Relaxed structures from a DFT study of interstitial Au at the 30° Shockley partial in Si (Fd-3m)

They can include metastable forms and reference structures, such as a clean host or a free molecule. Learned potentials proposed many of the starting structures, and made any amorphous part.

The defect in the dipole's cell (AuSi576, charge -1), relaxed in r2SCAN:
577
Lattice="20.5541 -18.8822 0.9265 19.5229 18.8822 -0.7957 0 0 15.3992" pbc="T T T"
Si 11.991 9.035 -0.314
Si 27.566 9.819 -0.267
Si 25.382 6.666 -0.17
Si 25.361 9.015 -0.18
Si 14.233 9.812 -0.198
Si 14.26 12.178 -0.179
Si 16.548 3.532 -0.081
Si 23.225 3.526 -0.064
Si 16.498 5.888 -0.148
Si 23.171 5.879 -0.119
Si 18.723 6.666 -0.119
Si 18.706 9.023 -0.136
Si 20.93 9.805 -0.132
Si 20.94 12.162 -0.105
Si 23.16 12.948 -0.13
Si 16.503 12.953 -0.114
Si 23.198 15.305 -0.066
Si 21.017 2.739 -0.04
Si 16.566 15.312 -0.045
Si 18.81 16.105 -0.016
Si 12.378 -0.413 0.143
Si 18.915 -0.399 0.085
Si 14.548 0.388 0.071
Si 21.121 0.385 0.064
Si 12.421 -2.781 0.269
Si 25.743 -2.749 0.265
Si 28.085 -6.657 0.41
Si 10.287 -6.04 0.437
Si 10.284 -3.731 0.438
Si 30.321 -5.832 0.513
Si 30.324 -3.444 0.458
Si 8.047 -6.731 0.555
Si 5.88 -2.77 0.67
Si 32.589 -2.695 0.819
Si 5.961 -0.39 0.845
Si 3.801 0.411 0.935
Si 39.58 -0.411 1.071
Si 37.395 0.391 1.119
Si 32.808 -0.343 1.229
Si 4.067 2.766 1.161
Si 6.334 3.532 1.244
Si 6.377 5.897 1.321
Si 33.11 3.59 1.423
Si 33.127 5.931 1.476
Si 8.625 6.652 1.522
Si 30.89 2.88 1.644
Si 28.678 6.75 1.637
Si 28.675 9.079 1.648
Si 10.875 9.846 1.584
Si 9.189 -0.625 1.719
Si 10.95 2.695 1.684
Si 13.135 5.881 1.684
Si 15.358 9.027 1.738
Si 13.173 3.518 1.766
Si 26.532 3.548 1.811
Si 19.839 5.88 1.815
Si 26.492 5.902 1.754
Si 15.367 6.667 1.762
Si 22.056 6.664 1.805
Si 22.035 9.016 1.791
Si 17.591 9.807 1.786
Si 24.251 9.799 1.753
Si 24.253 12.148 1.777
Si 17.611 12.165 1.811
Si 19.841 12.95 1.83
Si 17.676 2.743 1.868
Si 24.335 2.747 1.872
Si 19.892 3.526 1.873
Si 19.897 15.307 1.899
Si 22.122 16.105 1.884
Si 15.592 -0.401 2.044
Si 22.236 -0.403 2.003
Si 28.817 -0.376 1.972
Si 11.247 0.368 2.04
Si 17.796 0.39 2.005
Si 24.426 0.392 1.984
Si 17.974 -16.122 2.095
Si 20.196 -15.322 2.078
Si 20.171 -3.54 2.12
Si 15.723 -2.756 2.132
Si 22.386 -2.755 2.128
Si 20.239 -12.965 2.151
Si 15.815 -12.167 2.203
Si 22.468 -12.179 2.169
Si 15.817 -9.817 2.231
Si 22.484 -9.82 2.2
Si 18.032 -9.032 2.194
Si 24.716 -9.039 2.248
Si 18.01 -6.679 2.183
Si 24.705 -6.677 2.228
Si 13.568 -5.908 2.245
Si 20.226 -5.894 2.175
Si 13.526 -3.555 2.196
Si 26.895 -3.524 2.23
Si 26.936 -5.887 2.308
Si 9.171 -2.885 2.33
Si 29.121 -2.702 2.314
Si 30.884 0.621 2.268
Si 29.2 -9.847 2.407
Si 11.383 -9.066 2.352
Si 11.373 -6.728 2.374
Si 31.45 -6.654 2.469
Si 6.94 -5.952 2.498
Si 6.961 -3.615 2.545
Si 33.699 -5.892 2.657
Si 33.742 -3.523 2.723
Si 7.261 0.366 2.699
Si 36.018 -2.773 2.812
Si 2.746 -0.409 2.856
Si 0.566 0.397 2.903
Si 36.301 -0.419 3.024
Si 34.127 0.368 3.093
Si 7.478 2.707 3.153
Si 34.196 2.749 3.299
Si 32.024 6.709 3.423
Si 9.748 3.435 3.54
Si 29.793 3.717 3.547
Si 9.752 5.827 3.481
Si 11.992 9.032 3.536
Si 29.78 6.028 3.551
Si 11.987 6.651 3.582
Si 14.232 9.815 3.648
Si 27.566 9.839 3.59
Si 14.316 2.737 3.734
Si 27.652 2.77 3.73
Si 16.493 5.884 3.705
Si 23.171 5.886 3.732
Si 18.72 6.665 3.734
Si 25.38 6.679 3.683
Si 18.706 9.022 3.715
Si 25.361 9.029 3.672
Si 20.931 9.806 3.721
Si 14.256 12.183 3.666
Si 20.946 12.163 3.746
Si 23.169 12.949 3.72
Si 16.5 12.951 3.737
Si 21.014 2.742 3.811
Si 16.542 3.526 3.774
Si 23.219 3.533 3.788
Si 16.558 15.309 3.808
Si 23.22 15.308 3.782
Si 18.799 16.104 3.835
Si 18.931 -0.399 3.929
Si 25.518 -0.395 3.933
Si 21.124 0.388 3.914
Si 27.698 0.4 3.874
Si 21.287 -16.116 3.994
Si 16.88 -15.322 4.039
Si 23.525 -15.319 4.022
Si 19.048 -2.752 4.034
Si 14.439 0.387 3.954
Si 16.913 -12.965 4.109
Si 23.577 -12.96 4.097
Si 19.133 -12.176 4.084
Si 19.142 -9.819 4.116
Si 21.365 -9.035 4.121
Si 21.347 -6.678 4.108
Si 16.898 -5.896 4.109
Si 23.572 -5.897 4.138
Si 16.843 -3.544 4.057
Si 23.519 -3.54 4.075
Si 12.416 -2.775 4.127
Si 25.739 -2.743 4.117
Si 12.227 -0.429 4.051
Si 25.818 -12.184 4.164
Si 12.505 -9.841 4.245
Si 25.843 -9.817 4.187
Si 14.709 -9.034 4.166
Si 14.689 -6.685 4.159
Si 28.083 -9.035 4.304
Si 28.091 -6.654 4.258
Si 10.243 -5.914 4.296
Si 10.226 -3.554 4.303
Si 30.343 -3.445 4.298
Si 8.037 -6.706 4.411
Si 30.33 -5.834 4.356
Si 5.923 -2.794 4.517
Si 6.142 -0.431 4.64
Si 32.633 -2.729 4.651
Si 3.937 0.391 4.748
Si 30.928 0.624 4.735
Si 39.534 -0.411 4.936
Si 32.996 -0.396 4.993
Si 37.354 0.393 4.984
Si 4.087 2.756 5.004
Si 6.348 3.522 5.079
Si 33.137 3.605 5.247
Si 6.385 5.89 5.163
Si 33.137 5.943 5.323
Si 30.929 2.879 5.379
Si 8.63 6.65 5.367
Si 10.875 9.846 5.433
Si 10.922 2.681 5.55
Si 13.125 5.872 5.539
Si 28.676 6.755 5.494
Si 28.676 9.082 5.5
Si 13.157 3.503 5.622
Si 26.491 5.901 5.6
Si 15.359 6.663 5.613
Si 15.354 9.027 5.587
Si 22.035 9.016 5.644
Si 17.589 9.805 5.636
Si 24.25 9.798 5.609
Si 24.249 12.145 5.636
Si 28.989 -0.346 5.731
Si 17.68 2.745 5.718
Si 24.334 2.748 5.717
Si 19.895 3.527 5.727
Si 26.534 3.547 5.651
Si 19.841 5.881 5.667
Si 22.058 6.664 5.659
Si 17.61 12.165 5.661
Si 19.841 12.952 5.678
Si 19.898 15.309 5.744
Si 22.127 16.107 5.726
Si 17.82 0.392 5.838
Si 24.408 0.393 5.835
Si 17.964 -16.119 5.945
Si 20.188 -15.319 5.931
Si 15.626 -0.402 5.856
Si 22.222 -0.403 5.858
Si 20.237 -12.962 6.002
Si 15.823 -12.16 6.049
Si 22.465 -12.172 6.021
Si 18.035 -9.029 6.046
Si 18.01 -6.676 6.037
Si 20.226 -5.893 6.027
Si 13.532 -3.558 6.045
Si 20.169 -3.539 5.971
Si 15.728 -2.756 5.976
Si 22.383 -2.755 5.979
Si 11.092 0.349 5.991
Si 15.82 -9.811 6.081
Si 22.486 -9.813 6.05
Si 24.719 -9.03 6.099
Si 24.714 -6.667 6.077
Si 13.574 -5.91 6.088
Si 26.918 -3.502 6.074
Si 29.156 -2.681 6.149
Si 11.385 -9.069 6.175
Si 11.377 -6.733 6.175
Si 26.948 -5.871 6.154
Si 29.201 -9.849 6.255
Si 31.447 -6.654 6.32
Si 9.146 -2.875 6.31
Si 6.935 -5.958 6.366
Si 6.945 -3.621 6.432
Si 33.699 -5.905 6.511
Si 33.744 -3.542 6.584
Si 36.01 -2.774 6.666
Si 2.786 -0.405 6.658
Si 0.592 0.396 6.72
Si 7.1 0.395 6.653
Si 36.239 -0.413 6.885
Si 34.06 0.401 6.946
Si 9.147 -0.623 6.966
Si 7.451 2.726 7.024
Si 34.176 2.766 7.148
Si 29.825 3.628 7.337
Si 9.745 5.834 7.336
Si 32.024 6.715 7.269
Si 9.733 3.445 7.397
Si 29.803 5.96 7.368
Si 11.983 6.655 7.434
Si 11.99 9.036 7.388
Si 25.384 6.667 7.537
Si 25.362 9.016 7.524
Si 14.232 9.814 7.501
Si 27.57 9.814 7.45
Si 14.257 12.181 7.521
Si 27.785 0.407 7.638
Si 14.328 2.737 7.581
Si 27.661 2.766 7.561
Si 16.547 3.533 7.622
Si 23.228 3.527 7.642
Si 16.496 5.89 7.554
Si 23.173 5.88 7.585
Si 18.722 6.668 7.584
Si 18.705 9.024 7.566
Si 20.928 9.806 7.572
Si 20.939 12.163 7.598
Si 23.159 12.949 7.573
Si 16.501 12.954 7.586
Si 23.196 15.305 7.637
Si 25.583 -0.388 7.73
Si 21.019 2.739 7.664
Si 16.56 15.313 7.659
Si 18.804 16.107 7.683
Si 21.288 -16.117 7.839
Si 12.378 -0.413 7.846
Si 18.916 -0.398 7.793
Si 14.547 0.389 7.775
Si 21.122 0.385 7.778
Si 16.87 -15.322 7.89
Si 23.529 -15.323 7.863
Si 23.58 -12.963 7.941
Si 19.13 -12.176 7.936
Si 16.839 -3.539 7.91
Si 23.529 -3.534 7.92
Si 19.046 -2.752 7.886
Si 16.91 -12.964 7.96
Si 25.822 -12.191 8.008
Si 19.144 -9.819 7.966
Si 25.844 -9.821 8.034
Si 14.705 -9.036 8.016
Si 21.367 -9.033 7.972
Si 14.681 -6.686 8.011
Si 21.352 -6.676 7.957
Si 16.891 -5.894 7.961
Si 23.577 -5.892 7.986
Si 12.422 -2.781 7.97
Si 25.751 -2.737 7.958
Si 12.492 -9.822 8.095
Si 28.09 -6.654 8.107
Si 10.288 -6.04 8.14
Si 10.284 -3.731 8.14
Si 30.338 -3.442 8.147
Si 28.082 -9.035 8.152
Si 30.327 -5.831 8.207
Si 8.049 -6.734 8.265
Si 5.879 -2.77 8.374
Si 32.621 -2.735 8.504
Si 5.96 -0.39 8.549
Si 3.799 0.411 8.638
Si 32.94 -0.4 8.829
Si 39.556 -0.407 8.768
Si 37.362 0.39 8.819
Si 4.066 2.766 8.863
Si 6.333 3.533 8.944
Si 6.376 5.898 9.021
Si 33.117 3.594 9.109
Si 33.131 5.933 9.171
Si 8.625 6.653 9.222
Si 30.912 0.604 9.275
Si 30.894 2.907 9.252
Si 28.711 6.691 9.341
Si 10.873 9.851 9.285
Si 9.189 -0.626 9.421
Si 10.949 2.695 9.385
Si 13.134 5.883 9.385
Si 26.508 5.887 9.45
Si 15.355 9.033 9.44
Si 28.691 9.035 9.35
Si 13.172 3.519 9.467
Si 26.559 3.534 9.502
Si 19.841 5.88 9.517
Si 15.365 6.671 9.463
Si 22.058 6.662 9.508
Si 22.036 9.015 9.492
Si 17.588 9.81 9.487
Si 24.253 9.797 9.457
Si 24.254 12.146 9.479
Si 17.606 12.169 9.514
Si 19.837 12.953 9.531
Si 28.852 -0.385 9.59
Si 17.677 2.743 9.569
Si 24.358 2.741 9.565
Si 19.895 3.525 9.576
Si 19.89 15.31 9.6
Si 22.116 16.107 9.584
Si 15.594 -0.402 9.747
Si 22.282 -0.4 9.698
Si 11.246 0.368 9.742
Si 17.798 0.39 9.711
Si 24.492 0.388 9.673
Si 17.956 -16.122 9.795
Si 20.184 -15.323 9.779
Si 20.178 -3.536 9.819
Si 15.723 -2.757 9.833
Si 22.395 -2.753 9.827
Si 20.235 -12.966 9.852
Si 15.817 -12.164 9.9
Si 22.465 -12.179 9.869
Si 15.819 -9.815 9.93
Si 22.484 -9.819 9.899
Si 18.034 -9.03 9.894
Si 24.717 -9.037 9.947
Si 18.013 -6.677 9.883
Si 24.709 -6.674 9.926
Si 13.568 -5.912 9.947
Si 20.23 -5.891 9.874
Si 13.526 -3.558 9.896
Si 26.906 -3.516 9.921
Si 26.94 -5.881 10.004
Si 9.171 -2.886 10.031
Si 29.135 -2.7 10
Si 29.199 -9.845 10.107
Si 11.387 -9.075 10.053
Si 11.374 -6.736 10.075
Si 31.445 -6.646 10.174
Si 6.941 -5.955 10.203
Si 6.962 -3.617 10.248
Si 33.698 -5.897 10.363
Si 33.744 -3.532 10.437
Si 7.261 0.367 10.399
Si 36.013 -2.767 10.517
Si 2.732 -0.407 10.555
Si 0.547 0.398 10.602
Si 36.257 -0.408 10.733
Si 34.06 0.366 10.808
Si 7.479 2.708 10.852
Si 34.158 2.743 11.008
Si 32.025 6.692 11.124
Si 9.747 3.437 11.24
Si 9.751 5.829 11.181
Si 11.99 9.036 11.237
Si 29.848 3.59 11.271
Si 29.809 5.931 11.264
Si 11.986 6.655 11.282
Si 27.578 9.813 11.287
Si 14.316 2.737 11.433
Si 27.67 2.752 11.426
Si 16.492 5.884 11.404
Si 23.181 5.879 11.43
Si 18.719 6.665 11.433
Si 25.393 6.667 11.38
Si 18.705 9.022 11.414
Si 25.367 9.018 11.37
Si 14.229 9.82 11.353
Si 20.93 9.806 11.419
Si 14.25 12.189 11.376
Si 20.945 12.164 11.444
Si 16.495 12.957 11.44
Si 23.168 12.95 11.419
Si 21.026 2.74 11.508
Si 16.542 3.526 11.473
Si 23.236 3.525 11.484
Si 16.55 15.316 11.514
Si 23.218 15.308 11.48
Si 18.791 16.107 11.537
Si 18.95 -0.399 11.626
Si 25.605 -0.391 11.63
Si 21.152 0.386 11.608
Si 27.816 0.396 11.57
Si 21.278 -16.116 11.693
Si 16.852 -15.332 11.742
Si 23.518 -15.32 11.721
Si 19.053 -2.753 11.733
Si 14.438 0.386 11.654
Au 31.032 0.601 11.653
Si 16.903 -12.972 11.811
Si 23.575 -12.961 11.796
Si 19.125 -12.181 11.785
Si 19.14 -9.822 11.816
Si 21.364 -9.036 11.821
Si 21.349 -6.678 11.807
Si 16.898 -5.898 11.809
Si 23.575 -5.895 11.836
Si 16.846 -3.545 11.757
Si 23.53 -3.537 11.772
Si 12.415 -2.777 11.826
Si 25.752 -2.743 11.815
Si 12.226 -0.43 11.751
Si 25.816 -12.185 11.863
Si 12.504 -9.855 11.946
Si 25.841 -9.817 11.886
Si 14.708 -9.042 11.866
Si 14.689 -6.691 11.859
Si 28.08 -9.033 12.004
Si 28.087 -6.652 11.959
Si 10.244 -5.919 11.995
Si 10.226 -3.558 12.003
Si 30.333 -3.429 12.009
Si 8.044 -6.725 12.109
Si 30.321 -5.821 12.06
Si 5.92 -2.791 12.215
Si 6.138 -0.429 12.337
Si 32.623 -2.747 12.371
Si 3.932 0.392 12.443
Si 39.513 -0.407 12.639
Si 37.324 0.391 12.694
Si 4.085 2.757 12.702
Si 32.945 -0.433 12.762
Si 6.347 3.523 12.778
Si 6.385 5.891 12.862
Si 33.111 3.589 12.977
Si 33.127 5.928 13.031
Si 8.63 6.652 13.067
Si 10.873 9.852 13.134
Si 10.922 2.682 13.248
Si 30.932 2.788 13.223
Si 13.125 5.872 13.237
Si 28.698 6.71 13.197
Si 28.685 9.048 13.198
Si 13.157 3.504 13.32
Si 26.501 5.888 13.301
Si 15.359 6.663 13.312
Si 15.353 9.027 13.287
Si 22.036 9.014 13.339
Si 17.588 9.806 13.335
Si 24.252 9.794 13.303
Si 24.25 12.143 13.331
Si 17.683 2.744 13.414
Si 24.346 2.741 13.418
Si 19.899 3.526 13.421
Si 26.547 3.534 13.35
Si 19.843 5.88 13.363
Si 22.06 6.661 13.352
Si 17.611 12.165 13.359
Si 19.841 12.952 13.376
Si 19.898 15.31 13.441
Si 22.126 16.108 13.424
Si 17.824 0.391 13.53
Si 24.454 0.386 13.531
Si 17.949 -16.122 13.646
Si 20.177 -15.322 13.63
Si 15.629 -0.403 13.551
Si 22.253 -0.402 13.554
Si 28.946 -0.342 13.57
Si 20.231 -12.965 13.702
Si 22.461 -12.176 13.721
Si 22.482 -9.817 13.75
Si 18.032 -9.033 13.746
Si 18.01 -6.679 13.736
Si 20.226 -5.894 13.726
Si 13.532 -3.561 13.744
Si 20.173 -3.539 13.67
Si 15.729 -2.758 13.674
Si 22.389 -2.756 13.677
Si 11.091 0.349 13.689
Si 15.814 -12.17 13.754
Si 15.817 -9.819 13.783
Si 24.715 -9.035 13.799
Si 24.708 -6.673 13.778
Si 13.573 -5.914 13.787
Si 26.91 -3.515 13.776
Si 11.386 -9.078 13.874
Si 11.377 -6.74 13.874
Si 26.939 -5.88 13.856
Si 29.135 -2.685 13.871
Si 29.2 -9.847 13.955
Si 31.443 -6.646 14.023
Si 9.145 -2.875 14.008
Si 6.936 -5.959 14.056
Si 6.945 -3.622 14.126
Si 31.062 0.56 14.149
Si 33.693 -5.893 14.225
Si 33.734 -3.524 14.307
Si 7.1 0.396 14.349
Si 36.005 -2.762 14.375
Si 2.785 -0.404 14.353
Si 0.593 0.397 14.414
Si 36.226 -0.404 14.618
Si 9.146 -0.623 14.662
Si 34.022 0.389 14.722
Si 7.451 2.727 14.722
Si 34.17 2.761 14.865
Si 9.745 5.834 15.034
Si 32.016 6.711 14.977
Si 9.733 3.445 15.095
Si 29.803 3.623 15.12
Si 29.794 5.96 15.118
Si 11.983 6.654 15.132
Si 14.329 2.736 15.278
Si 27.638 2.762 15.288
Si 27.727 0.405 15.419
Si 21.289 -16.117 15.534
Si 25.548 -0.399 15.484
Si 16.866 -15.329 15.6
Si 23.529 -15.323 15.56
Si 23.579 -12.964 15.639
Si 19.127 -12.18 15.637
Si 16.839 -3.54 15.608
Si 23.522 -3.541 15.623
Si 19.046 -2.753 15.583
Si 16.907 -12.971 15.663
Si 25.821 -12.192 15.707
Si 19.141 -9.823 15.666
Si 25.842 -9.823 15.734
Si 14.703 -9.038 15.717
Si 21.364 -9.037 15.672
Si 14.68 -6.688 15.711
Si 21.348 -6.68 15.657
Si 16.89 -5.895 15.66
Si 23.572 -5.898 15.687
Si 12.489 -9.825 15.798
Si 28.081 -9.037 15.853
